Relaxed structures from a DFT study of C on Sb's site at the Ga core of the 30° Shockley partial in GaSb (F-43m)

They can include metastable forms and reference structures, such as a clean host or a free molecule. Learned potentials proposed many of the starting structures, and made any amorphous part.

The defect in the dipole's cell (CGa288Sb287, charge +1), relaxed in r2SCAN:
576
Lattice="23.1983 -21.2788 1.0439 21.9976 21.2788 -0.9209 0 0 17.3492" pbc="T T T"
Sb 13.514 10.185 -0.394
Ga 16.039 11.06 -0.255
Ga 31.086 11.053 -0.311
Sb 18.606 6.641 -0.201
Sb 26.141 6.62 -0.161
Ga 21.119 7.511 -0.166
Ga 28.642 7.493 -0.206
Sb 28.6 10.147 -0.226
Sb 21.087 10.17 -0.183
Ga 23.595 11.045 -0.177
Sb 16.065 13.728 -0.228
Ga 18.588 14.601 -0.156
Ga 26.094 14.585 -0.171
Sb 23.727 3.085 -0.077
Ga 18.679 3.985 -0.126
Ga 26.228 3.966 -0.098
Sb 23.592 13.704 -0.142
Sb 26.117 17.243 -0.091
Sb 18.65 17.262 -0.066
Ga 21.172 18.155 -0.038
Ga 23.837 0.43 0.052
Ga 16.464 0.451 0.059
Sb 14.019 -0.481 0.15
Ga 33.895 3.806 0.2
Ga 14.039 -3.146 0.306
Ga 29.076 -3.09 0.266
Sb 34.216 -3.866 0.417
Ga 11.612 -6.831 0.504
Ga 34.207 -6.553 0.53
Sb 11.629 -4.215 0.508
Sb 9.082 -7.591 0.637
Ga 6.607 -3.135 0.769
Ga 36.725 -2.952 0.922
Sb 6.646 -0.455 0.932
Ga 4.209 0.481 1.044
Sb 44.588 -0.456 1.179
Ga 42.111 0.449 1.245
Sb 4.554 3.123 1.303
Sb 36.862 -0.278 1.378
Ga 7.113 3.992 1.371
Sb 7.175 6.654 1.478
Ga 36.77 3.887 1.737
Sb 37.277 6.562 1.683
Ga 9.713 7.505 1.69
Ga 12.254 11.105 1.747
Sb 12.358 3.047 1.83
Ga 32.394 7.562 1.795
Sb 32.347 10.197 1.831
C 34.839 3.253 1.912
Ga 14.867 3.978 1.948
Sb 14.81 6.639 1.86
Sb 29.914 6.619 1.941
Sb 17.309 10.183 1.928
Ga 27.348 11.031 1.949
Sb 10.364 -0.675 2.004
Ga 29.974 3.954 2.021
Sb 22.379 6.626 2.013
Ga 17.329 7.521 1.953
Ga 24.884 7.5 2.006
Sb 24.846 10.156 1.989
Ga 19.826 11.055 1.982
Sb 19.837 13.717 2.018
Sb 27.333 13.685 1.979
Ga 22.348 14.597 2.037
Sb 32.655 -0.304 2.108
Sb 19.952 3.095 2.068
Sb 27.48 3.085 2.077
Ga 22.46 3.97 2.08
Sb 22.397 17.257 2.127
Ga 24.904 18.151 2.105
Sb 25.135 -0.456 2.211
Ga 20.103 0.443 2.243
Ga 27.629 0.431 2.168
Ga 22.738 -17.263 2.347
Sb 17.613 -0.447 2.289
Ga 12.734 0.438 2.263
Sb 20.232 -18.165 2.386
Sb 22.826 -14.608 2.436
Ga 25.339 -13.718 2.443
Ga 22.822 -6.654 2.442
Sb 22.77 -3.994 2.371
Ga 17.758 -3.103 2.397
Ga 25.276 -3.111 2.373
Ga 17.774 -13.788 2.506
Sb 17.821 -11.115 2.53
Sb 25.373 -11.057 2.475
Ga 20.321 -10.21 2.479
Ga 27.891 -10.167 2.519
Sb 20.319 -7.545 2.46
Sb 27.897 -7.502 2.492
Ga 15.316 -6.664 2.54
Sb 15.275 -4.008 2.484
Sb 30.402 -3.92 2.472
Ga 32.92 -2.948 2.515
Ga 34.821 1.265 2.482
Ga 30.417 -6.593 2.57
Ga 10.337 -3.265 2.615
Sb 32.94 -11.092 2.682
Ga 12.853 -10.225 2.669
Sb 12.837 -7.581 2.697
Sb 35.474 -7.492 2.73
Ga 7.831 -6.724 2.826
Sb 7.842 -4.078 2.884
Ga 38 -6.622 2.961
Sb 38.045 -3.952 3.046
Ga 8.107 0.453 2.993
Ga 40.596 -3.115 3.149
Sb 3.042 -0.458 3.217
Ga 0.567 0.456 3.284
Sb 40.857 -0.461 3.387
Ga 38.382 0.406 3.486
Sb 8.425 3.07 3.527
Ga 33.899 4.033 3.579
Sb 38.412 3.093 3.702
Ga 36.105 7.558 3.837
Ga 10.995 3.887 3.922
Sb 10.992 6.578 3.891
Sb 33.628 6.663 3.922
Sb 13.514 10.186 3.945
Ga 13.513 7.505 4.002
Ga 31.104 11.041 4.025
Sb 31.358 3.115 4.105
Sb 18.6 6.634 4.139
Ga 28.654 7.506 4.104
Sb 28.606 10.159 4.107
Ga 16.034 11.075 4.08
Sb 16.049 13.747 4.105
Sb 16.154 3.093 4.162
Ga 18.672 3.976 4.216
Ga 26.226 3.966 4.238
Sb 26.154 6.622 4.17
Ga 21.113 7.509 4.174
Sb 21.087 10.168 4.153
Ga 23.597 11.047 4.161
Sb 23.603 13.708 4.194
Ga 18.576 14.604 4.186
Ga 26.109 14.59 4.166
Sb 26.155 17.252 4.243
Ga 31.308 0.444 4.262
Sb 23.729 3.088 4.262
Sb 18.628 17.265 4.282
Ga 21.146 18.156 4.305
Sb 21.4 -0.448 4.398
Sb 28.84 -0.443 4.377
Ga 16.295 0.446 4.428
Ga 23.89 0.435 4.374
Sb 23.978 -18.159 4.51
Ga 18.918 -17.276 4.532
Ga 26.503 -17.259 4.523
Ga 21.515 -3.103 4.53
Sb 13.792 -0.476 4.545
Sb 26.588 -14.602 4.615
Ga 21.563 -13.73 4.608
Sb 21.593 -11.071 4.643
Ga 24.101 -10.183 4.638
Sb 24.093 -7.524 4.618
Ga 19.078 -6.648 4.629
Ga 26.606 -6.642 4.643
Sb 19.023 -3.992 4.563
Sb 26.559 -3.986 4.562
Ga 14.011 -3.127 4.647
Ga 29.069 -3.085 4.601
Sb 19.061 -14.622 4.654
Ga 29.114 -13.72 4.679
Sb 29.155 -11.054 4.701
Ga 16.603 -10.191 4.705
Sb 16.586 -7.538 4.693
Sb 14.121 -11.09 4.804
Ga 31.68 -10.169 4.821
Sb 31.7 -7.491 4.763
Sb 34.252 -3.869 4.75
Ga 11.55 -6.656 4.851
Ga 34.217 -6.555 4.858
Sb 11.523 -3.984 4.862
Sb 9.077 -7.586 4.98
Ga 34.912 0.826 5.021
Ga 6.669 -3.15 5.101
Ga 36.806 -3.066 5.235
Sb 6.912 -0.48 5.21
Ga 4.411 0.452 5.335
Sb 44.487 -0.453 5.546
Ga 42 0.451 5.625
Sb 4.582 3.111 5.629
Sb 37.126 -0.445 5.654
Ga 7.127 3.983 5.691
Sb 7.185 6.648 5.802
Ga 37.342 4.058 5.939
Sb 34.856 3.282 5.998
Sb 37.36 6.699 5.996
Ga 9.718 7.505 6.019
Ga 32.398 7.489 6.14
Ga 12.252 11.106 6.084
Sb 12.319 3.028 6.189
Sb 14.797 6.623 6.203
Sb 32.363 10.146 6.164
Ga 14.849 3.955 6.295
Ga 30.039 3.976 6.262
Sb 22.385 6.626 6.348
Sb 29.902 6.627 6.269
Ga 17.319 7.512 6.29
Ga 24.89 7.499 6.336
Sb 17.304 10.177 6.259
Sb 24.846 10.154 6.326
Ga 19.824 11.049 6.318
Ga 27.348 11.023 6.287
Sb 19.84 13.711 6.349
Sb 27.329 13.677 6.324
Sb 32.796 -0.332 6.354
Sb 19.957 3.095 6.404
Sb 27.528 3.092 6.389
Ga 22.461 3.971 6.418
Ga 22.352 14.595 6.368
Ga 24.913 18.155 6.427
Ga 20.129 0.443 6.54
Ga 27.608 0.438 6.54
Sb 22.405 17.255 6.451
Sb 17.647 -0.454 6.56
Sb 25.121 -0.449 6.573
Sb 20.178 -18.16 6.698
Ga 22.701 -17.266 6.674
Sb 22.778 -3.982 6.712
Ga 17.759 -3.109 6.72
Ga 25.283 -3.102 6.711
Sb 22.812 -14.61 6.772
Ga 17.844 -13.702 6.836
Ga 25.326 -13.717 6.78
Sb 25.367 -11.057 6.811
Ga 20.354 -10.174 6.819
Sb 20.333 -7.519 6.803
Sb 27.894 -7.507 6.826
Ga 22.835 -6.638 6.782
Sb 15.278 -4.016 6.803
Sb 30.395 -3.938 6.799
Ga 32.908 -2.97 6.826
Ga 12.568 0.422 6.765
Sb 17.858 -11.053 6.869
Ga 27.886 -10.171 6.857
Ga 15.322 -6.673 6.864
Ga 30.415 -6.607 6.903
Sb 32.94 -11.093 7.016
Ga 12.854 -10.235 6.969
Sb 12.84 -7.592 6.962
Sb 35.468 -7.492 7.071
Ga 10.307 -3.262 7.141
Ga 7.826 -6.736 7.173
Ga 37.995 -6.639 7.322
Sb 7.819 -4.093 7.26
Sb 38.036 -3.974 7.43
Ga 40.576 -3.11 7.504
Sb 3.094 -0.451 7.475
Ga 7.935 0.476 7.499
Ga 0.614 0.458 7.556
Sb 10.289 -0.668 7.753
Sb 40.731 -0.446 7.785
Ga 38.228 0.483 7.922
Sb 8.382 3.091 7.885
Sb 38.491 3.138 8.113
Sb 10.979 6.585 8.232
Ga 36.123 7.561 8.19
Ga 10.97 3.898 8.272
Ga 33.669 4.024 8.288
Sb 33.637 6.67 8.322
Ga 13.505 7.505 8.34
Sb 13.512 10.185 8.281
Ga 31.102 11.019 8.349
Sb 28.606 10.142 8.444
Ga 16.038 11.058 8.418
Sb 16.063 13.725 8.444
Ga 31.453 0.478 8.522
Sb 16.176 3.09 8.499
Sb 31.207 3.121 8.486
Sb 18.608 6.643 8.475
Sb 26.149 6.618 8.507
Ga 21.122 7.511 8.51
Ga 28.649 7.489 8.452
Sb 21.088 10.169 8.492
Ga 23.597 11.043 8.5
Sb 23.592 13.703 8.534
Ga 18.586 14.599 8.518
Ga 26.095 14.582 8.505
Sb 23.745 3.087 8.591
Ga 18.683 3.987 8.553
Ga 26.253 3.964 8.557
Sb 26.117 17.241 8.584
Sb 18.651 17.26 8.608
Ga 21.172 18.155 8.636
Sb 21.353 -0.445 8.746
Sb 28.947 -0.438 8.68
Ga 23.848 0.433 8.722
Ga 16.463 0.45 8.735
Sb 23.975 -18.157 8.827
Ga 26.504 -17.263 8.841
Sb 14.019 -0.483 8.826
Ga 18.993 -17.272 8.917
Sb 26.589 -14.606 8.942
Sb 19.01 -3.984 8.902
Sb 26.567 -3.979 8.898
Ga 21.506 -3.099 8.866
Ga 29.081 -3.088 8.932
Sb 19.071 -14.612 8.995
Ga 21.571 -13.724 8.952
Ga 29.118 -13.733 9.008
Sb 21.603 -11.064 8.983
Sb 29.153 -11.065 9.036
Ga 16.598 -10.185 9.047
Ga 24.109 -10.178 8.979
Sb 16.572 -7.532 9.036
Sb 24.102 -7.519 8.956
Ga 19.067 -6.641 8.969
Ga 26.614 -6.638 8.98
Ga 14.039 -3.148 8.981
Sb 14.103 -11.068 9.143
Sb 31.691 -7.498 9.102
Sb 34.223 -3.867 9.09
Ga 31.677 -10.177 9.157
Ga 11.614 -6.836 9.18
Ga 34.207 -6.554 9.199
Sb 11.629 -4.22 9.184
Sb 9.091 -7.617 9.307
Ga 6.608 -3.14 9.447
Ga 36.764 -3.03 9.596
Sb 6.645 -0.458 9.607
Ga 4.207 0.479 9.716
Sb 44.578 -0.455 9.848
Ga 42.096 0.446 9.912
Sb 4.541 3.123 9.977
Ga 7.103 3.991 10.046
Sb 36.918 -0.388 10.084
Sb 7.17 6.653 10.152
Ga 37.311 4.051 10.325
Sb 37.355 6.69 10.354
Ga 9.709 7.503 10.364
Ga 12.25 11.102 10.422
Sb 12.357 3.046 10.505
Sb 34.827 3.227 10.541
Sb 14.809 6.639 10.534
Ga 32.381 7.545 10.503
Sb 32.354 10.185 10.516
Ga 14.866 3.978 10.624
Sb 29.903 6.625 10.62
Ga 17.328 7.522 10.628
Sb 17.307 10.184 10.604
Ga 27.357 11.024 10.625
Sb 10.363 -0.678 10.68
Sb 19.968 3.097 10.743
Sb 27.493 3.086 10.748
Ga 29.983 3.971 10.691
Sb 22.387 6.625 10.688
Ga 24.895 7.494 10.681
Sb 24.853 10.152 10.664
Ga 19.825 11.055 10.656
Sb 19.836 13.716 10.692
Sb 27.337 13.678 10.654
Ga 22.347 14.597 10.711
Sb 32.534 -0.433 10.799
Ga 27.649 0.431 10.835
Ga 22.483 3.969 10.757
Sb 22.395 17.257 10.802
Ga 24.902 18.151 10.779
Sb 25.149 -0.45 10.882
Ga 12.732 0.437 10.938
Ga 20.107 0.445 10.916
Ga 22.745 -17.267 11.022
Sb 22.778 -3.983 11.044
Ga 25.283 -3.104 11.045
Sb 17.616 -0.446 10.963
Sb 20.243 -18.168 11.064
Sb 22.824 -14.611 11.111
Ga 25.335 -13.725 11.117
Sb 20.333 -7.521 11.134
Ga 22.836 -6.639 11.115
Sb 30.359 -3.976 11.146
Ga 17.76 -3.102 11.072
Ga 17.846 -13.712 11.181
Sb 17.855 -11.06 11.205
Sb 25.367 -11.065 11.15
Ga 20.352 -10.177 11.154
Ga 27.882 -10.184 11.194
Sb 27.879 -7.525 11.166
Ga 15.318 -6.664 11.217
Ga 30.395 -6.635 11.246
Sb 15.277 -4.007 11.159
Ga 32.87 -3.048 11.196
Ga 12.859 -10.232 11.349
Ga 10.337 -3.269 11.29
Sb 32.936 -11.095 11.356
Sb 12.84 -7.587 11.374
Sb 35.471 -7.496 11.405
Ga 34.81 0.717 11.379
Ga 7.841 -6.746 11.5
Ga 38.003 -6.65 11.647
Sb 7.846 -4.094 11.558
Sb 38.057 -3.988 11.739
Ga 8.105 0.454 11.666
Ga 40.602 -3.125 11.829
Sb 3.04 -0.458 11.888
Ga 0.564 0.457 11.954
Sb 40.877 -0.471 12.072
Ga 38.405 0.393 12.186
Sb 8.421 3.071 12.199
Sb 38.519 3.079 12.446
Ga 10.993 3.888 12.595
Sb 10.99 6.579 12.565
Ga 36.121 7.542 12.553
Sb 13.512 10.186 12.62
Sb 33.606 6.743 12.691
Ga 13.511 7.506 12.676
Ga 31.117 11.017 12.725
Sb 16.158 3.092 12.834
Ga 33.662 4.131 12.785
Sb 18.602 6.634 12.812
Ga 21.116 7.508 12.847
Ga 28.659 7.501 12.801
Sb 21.089 10.168 12.826
Sb 28.611 10.154 12.789
Ga 23.599 11.045 12.833
Ga 16.033 11.071 12.761
Sb 16.05 13.742 12.795
Ga 26.11 14.589 12.838
Sb 23.755 3.09 12.944
Sb 31.231 3.077 12.855
Ga 18.677 3.975 12.888
Ga 26.263 3.962 12.934
Sb 26.16 6.618 12.853
Sb 23.604 13.707 12.867
Ga 18.576 14.601 12.863
Sb 26.156 17.251 12.915
Ga 23.895 0.436 13.046
Ga 31.29 0.397 12.986
Sb 18.629 17.261 12.965
Ga 21.147 18.155 12.983
Sb 28.816 -0.459 13.065
Sb 21.404 -0.446 13.07
Ga 16.296 0.445 13.102
Sb 23.964 -18.159 13.198
Ga 26.493 -17.262 13.203
Sb 19.025 -3.99 13.238
Sb 26.547 -3.994 13.239
Ga 21.518 -3.101 13.205
Sb 13.793 -0.477 13.219
Ga 18.997 -17.277 13.254
Sb 19.074 -14.618 13.336
Sb 26.584 -14.605 13.292
Ga 21.572 -13.727 13.289
Sb 21.597 -11.068 13.321
Ga 24.103 -10.184 13.315
Sb 24.09 -7.526 13.295
Ga 26.601 -6.65 13.32
Ga 19.08 -6.646 13.305
Ga 14.011 -3.129 13.323
Ga 29.055 -3.103 13.278
Ga 29.11 -13.724 13.355
Sb 29.151 -11.059 13.377
Ga 16.606 -10.188 13.386
Sb 16.587 -7.537 13.371
Sb 31.696 -7.5 13.44
Sb 34.244 -3.878 13.434
Sb 14.124 -11.1 13.486
Ga 31.678 -10.176 13.498
Ga 11.552 -6.661 13.528
Ga 34.215 -6.561 13.537
Sb 11.524 -3.988 13.536
Sb 9.083 -7.604 13.662
Ga 6.67 -3.152 13.77
Ga 36.81 -3.075 13.913
Sb 6.911 -0.482 13.881
Ga 34.907 0.742 13.898
Ga 4.41 0.452 14.007
Sb 44.501 -0.454 14.221
Ga 42.02 0.453 14.307
Sb 4.582 3.111 14.304
Sb 37.182 -0.466 14.374
Ga 7.128 3.984 14.365
Sb 7.185 6.649 14.478
Ga 37.315 4.018 14.643
Sb 37.351 6.667 14.706
Ga 9.718 7.505 14.695
Ga 12.252 11.107 14.761
Sb 12.32 3.029 14.86
Sb 14.797 6.623 14.876
Ga 32.404 7.486 14.931
Sb 32.363 10.146 14.892
Sb 17.306 10.175 14.936
Sb 34.854 3.178 14.964
Ga 14.849 3.955 14.966
Sb 22.384 6.626 15.022
Sb 29.904 6.623 14.972
Ga 17.32 7.51 14.964
Ga 24.889 7.498 15.015
Sb 24.846 10.154 15
Ga 19.825 11.048 14.991
Ga 27.347 11.025 14.965
Sb 19.841 13.71 15.025
Sb 27.329 13.678 14.998
Ga 22.353 14.595 15.042
Sb 32.746 -0.377 15.095
Sb 19.959 3.094 15.076
Sb 27.538 3.09 15.118
Ga 22.464 3.97 15.09
Ga 30.053 3.973 15.053
Sb 22.407 17.255 15.126
Ga 24.915 18.156 15.101
Sb 17.648 -0.454 15.234
Ga 20.13 0.442 15.212
Ga 27.59 0.434 15.228
Sb 25.108 -0.453 15.252
Sb 20.18 -18.162 15.442
Ga 22.701 -17.268 15.381
Sb 22.774 -3.986 15.389
Ga 17.759 -3.11 15.396
Ga 25.279 -3.106 15.391
Ga 12.569 0.423 15.438
Sb 22.811 -14.612 15.456
Ga 17.833 -13.719 15.517
Ga 25.324 -13.72 15.46
Sb 17.852 -11.066 15.547
Sb 25.363 -11.061 15.489
Ga 20.347 -10.181 15.495
Ga 27.882 -10.178 15.535
Sb 20.328 -7.525 15.48
Sb 27.885 -7.517 15.504
Ga 15.322 -6.674 15.543
Ga 22.83 -6.643 15.459
Sb 15.278 -4.017 15.479
Sb 30.375 -3.957 15.478
Ga 32.885 -3.009 15.514
Sb 12.84 -7.596 15.639
Ga 30.405 -6.621 15.579
Sb 32.94 -11.093 15.694
Ga 12.854 -10.24 15.653
Sb 35.468 -7.491 15.751
Ga 7.824 -6.731 15.843
Ga 10.307 -3.26 15.814
Sb 7.818 -4.089 15.931
Ga 37.992 -6.625 16.008
Sb 38.024 -3.955 16.125
Ga 40.571 -3.106 16.182
Sb 3.1 -0.451 16.151
Ga 0.622 0.459 16.235
Ga 7.935 0.478 16.17
Sb 10.289 -0.667 16.425
Sb 40.765 -0.446 16.465
Ga 38.284 0.497 16.622
Sb 8.386 3.091 16.557
Sb 38.36 3.149 16.893
Ga 10.973 3.899 16.945
Sb 10.981 6.585 16.907
Ga 36.09 7.543 16.898
Ga 13.507 7.506 17.014
Sb 33.665 6.516 17.062
Ga 31.406 0.467 17.25
Sb 16.174 3.09 17.171
Sb 31.316 3.112 17.248
Sb 21.345 -0.45 17.422
Sb 28.915 -0.447 17.365
Sb 23.99 -18.159 17.516
Ga 26.514 -17.262 17.522
Ga 21.501 -3.105 17.543
Ga 18.894 -17.28 17.639
Sb 26.594 -14.605 17.619
Ga 21.557 -13.733 17.632
Sb 24.097 -7.525 17.632
Ga 19.061 -6.649 17.646
Sb 19.006 -3.991 17.578
Sb 26.563 -3.984 17.577
Sb 19.053 -14.625 17.678
Ga 29.121 -13.731 17.685
Sb 21.594 -11.074 17.66
Sb 29.155 -11.063 17.712
Ga 16.587 -10.201 17.725
Ga 24.101 -10.184 17.656
Sb 16.567 -7.544 17.713
Ga 26.609 -6.641 17.658
Sb 14.095 -11.085 17.823
Ga 31.678 -10.173 17.835
Sb 31.692 -7.494 17.778
